First-principles data

1. (Ca, Ti) co-doped layered hexagonal AlN with 4.17% Ca and 4.17% Ti on the cation sites, layers held flat, fully relaxed, single Al44Ca2Ti2N48 SQS: r2SCAN+rVV10 (remark: not checked against measurements) a lattice parameter 3.326 angstrom, c lattice parameter 4.177 angstrom
2. AlAs [F-43m], intrinsic stacking fault on (111), with 2×10²⁰ free holes per cm³: DFT-r2SCAN normal displacement across the fault (positive for expansion) 0.035 angstrom
3. oxygen interstitial near the heterointerface of an amorphous HfO2 film on amorphous InGaZnO4, 0.5 Å into the amorphous HfO2 from interface 1, bonded to 1 O + 1 Zn at charge +2, bonded to 1 Hf + 1 In + 1 Zn at charge -2, Fermi level at the VBM of amorphous InGaZnO4, against O2 molecules: DFT-r2SCAN (remark: one site in one model; includes a wider rearrangement of the stack; the defect moves or rebonds away from this site; not converged with the cell's size; its depth differs with its charge; not checked against measurements) E^f (q = -2) 2.52 eV
4. Ir adatom on Ir(100): DFT-PBEsol (remark: the same calculation in r2SCAN+rVV10 missed its lab check on barriers) adatom migration barrier for hopping in the most favorable direction 1.228 eV, activation energy for adatom exchange with a surface atom 0.709 eV
5. gas-phase reaction AlH(CH3)I → AlH(CH3) + I: a collision-limit estimate on r2SCAN-D4//PBE0-D3(BJ) with Lindemann falloff (remark: not checked against measurements) log10 of an upper bound on the rate constant in s⁻¹ at 300 °C, in 100 Pa of N2 -15.8
6. 4H-SiC, Cl–vacancy defect pair (Cl_{C}–Vac_{Si}), 4H polytype, charge 0, spin 1/2, on the hexagonal site of C and the quasi-cubic site of Si, about C1 symmetry, nucleus: Si with 4 C at 1.84 to 1.90 Å, 1.84 Å from the atom with the most spin, the lower in isotropic coupling's size of 2 such: DFT-HSE06 (remark: the isotropic part lacks core polarization) ²⁹Si principal hyperfine coupling constant (smallest in magnitude) 26.3 MHz, ²⁹Si principal hyperfine coupling constant (intermediate in magnitude) 28.9 MHz, largest-magnitude principal component of A(²⁹Si) 31.2 MHz
7. clean Ru(0001), O atom (bonded to H and Si, and to Ru of the surface) of intact adsorbed SiMe3(OH), adsorbate coverage of 0.99 per nm²: RPBE ΔSCF on r2SCAN+rVV10 geometries (remark: its lab check passed, but had no case like this) O 1s binding energy (referenced to the Fermi level, calibrated to one measured line) 532.33 eV
8. α-Al2O3 (0001) (hydroxylated, bridging OH: 15.3 nm⁻²), surface O atom (bonded to H and 2 Al, and to Ga of the adsorbate; donating 2 H bonds to O; 0.1 Å above the adsorbate-free surface's top heavy atom) beside intact adsorbed GaMe3, adsorbate coverage of 0.73 per nm²: r2SCAN ΔSCF on r2SCAN+rVV10 geometries (remark: its lab check passed, but had no case like this) O 1s binding energy (referenced to the vacuum level of the adsorbate-free surface, calibrated to one measured line) 536.04 eV, O 1s core-level shift with respect to the substrate line 1.80 eV, initial-state contribution to the O 1s core-level shift relative to the substrate peak 1.51 eV, O 1s final-state shift vs. the substrate line 0.29 eV
9. wurtzite-structure GaN containing 16.7 at.% magnesium and 16.7 at.% silicon relative to total cations, zero stress, one Ga32Mg8Si8N48 special quasirandom structure (SQS), single-domain: DFT-r2SCAN (remark: the same calculation in r2SCAN+rVV10 missed its lab check) piezoelectric charge constant d33 3.2 pm/V, piezoelectric charge constant d31 -1.6 pm/V, piezoelectric charge constant d15 -2.9 pm/V, effective thin-film piezoelectric constant d33,f, clamped in plane, along c 2.38 pm/V
10. isolated neutral P–Zr diatomic system, head-on impact, CM-frame energies, lowest electronic state obtained: scalar-relativistic r2SCAN (remark: not checked against measurements) classical turning point at 300 eV 0.771 angstrom, classical turning point at 1000 eV 0.525 angstrom, classical turning point at 3000 eV 0.3517 angstrom
11. splitting of chemisorbed WO2Cl into adsorbed WO2 and a chlorine adatom on Si-terminated WSi2(112) with the tetragonal structure: r2SCAN+rVV10//rev-vdW-DF2 (remark: the same calculation in rev-vdW-DF2 missed its lab check; the saddle has no imaginary mode on a rigid slab; the surface itself rearranges) forward activation barrier from the adsorbed reactant 0.41 eV
12. gaseous RuH(CO)3, name: tricarbonylhydridoruthenium: ωB97M-V//ωB97X-D3(BJ) ground state multiplicity M 2